Task: estimate the r²SCAN result for a freestanding 0.78 nm (110) film of TaN [Fm-3m] (5-layer slab) (remark: this method missed its lab check on elements' work functions; magnetic here, unlike the bulk, perhaps spuriously).
Answer: work function 4.19 eV

Q: What does rev-vdW-DF2//r²SCAN+rVV10 give for initially bare Al(100), after adsorbing 3.1 I per nm² (1.27 nm² cell) (remark: a rebuilt layer, which a real surface needn't reach; r2SCAN+rVV10 missed its lab check on level shifts)?
A: The work function Φ is 4.92 eV and the ΔΦ relative to the unmodified surface is 0.48 eV.

Q: What does r²SCAN+rVV10 give for initially unpassivated gold (111) surface with chlorine adsorbed to an areal density of 4.6 atoms/nm² (A = 0.87 nm² per surface cell) (remark: this method missed its lab check on level shifts)?
A: The work function Φ is 5.97 eV and the ΔΦ relative to the unmodified surface is 0.70 eV.

Task: estimate the RPBE//r²SCAN+rVV10 result for initially bare Rh(100), after adsorbing 10.5 N per nm² (1.15 nm² cell) (remark: a rebuilt layer, which a real surface needn't reach; r2SCAN+rVV10 missed its lab check on level shifts; r2SCAN+rVV10's magnetism here may be an artefact).
Answer: work function Φ 5.28 eV and ΔΦ relative to the unmodified surface 0.36 eV

Q: What does r²SCAN give for a suspended 0.98 nm diameter [001]-oriented nanowire of Ta2Si [I4/mcm] (24 atoms/cell, cell formula Ta16Si8) (remark: this method missed its lab check on elements' work functions; partly reconstructed from the ideal cut; magnetic here, unlike the bulk, perhaps spuriously)?
A: The work function is 3.86 eV.

Task: estimate the RPBE//r²SCAN+rVV10 result for the (010) surface of NiSi (indexed in Pnma with b as the shortest axis), initially clean, following adsorption of 3.5 sulfur atoms per nm² (A = 1.13 nm² per surface cell) (remark: a rebuilt layer, which a real surface needn't reach; the starting surface has a lower form).
Answer: work function Φ 4.73 eV and ΔΦ relative to the unmodified surface 0.19 eV

Task: estimate the rev-vdW-DF2 result for an adlayer of cod on Al/Cu-terminated θ-CuAl2(101) (1.88 nm² cell, cod: 1,5-cyclooctadiene).
Answer: Φ(θ = 0.5 nm⁻²) 4.38 eV, q_Bader per adsorbate (average, 0.5 nm⁻²) -0.67 e, Φ(θ = 1.6 nm⁻²) 4.28 eV, q_Bader per adsorbate (average, 1.6 nm⁻²) -0.75 e, Φ(θ = 2.1 nm⁻²) 4.30 eV and q_Bader per adsorbate (average, 2.1 nm⁻²) -0.87 e

Task: estimate the RPBE on rescaled r²SCAN geometries result for a freestanding 1.34 nm (001) film of Cu3Al [Pmmn] (a shorter than b, 12 atomic layers, Al/Cu-terminated on both faces, cut 0.77 Å above the next Cu layer) (remark: this method missed its lab check on elements' work functions).
Answer: work function 4.28 eV

Q: What does RPBE on rescaled r²SCAN geometries give for a freestanding 0.68 nm (112) film of NbAs [I41md] (thickness: 6 atomic layers, termination: asymmetric (Nb on top), adsorbate: Cl (ordered, top side only), coverage: 3.2 atoms/nm²) (remark: this method missed its lab check on elements' work functions)?
A: The work function Φ averaged over both faces is 4.43 eV.

Q: What does PBEsol on rescaled r²SCAN geometries give for a free-standing 0.48 nm thick (10-10) film of Re [P63/mmc] (4 atomic layers, both faces Re-terminated and cut 0.80 Å above the next layer) (remark: this method missed its lab check on elements' work functions)?
A: The work function is 4.75 eV.

Q: What does r²SCAN on rescaled PBEsol geometries give for a freestanding 0.68 nm (111) film of Pt [Fm-3m] (3-atomic-layer slab, ordered Cl adsorption on the top side at a coverage of 7.5 × 10¹⁴ atoms/cm²) (remark: this method missed its lab check on elements' work functions)?
A: The work function Φ averaged over both faces is 5.71 eV.

Task: estimate the rev-vdW-DF2 result for CH3C overlayer on Ir(100) (lateral cell area: 1.19 nm²) (remark: the surface itself rearranges; a forced packing, past saturation).
Answer: Φ(θ = 13.4 nm⁻²) 2.89 eV and q_Bader per adsorbate (average, 13.4 nm⁻²) -0.30 e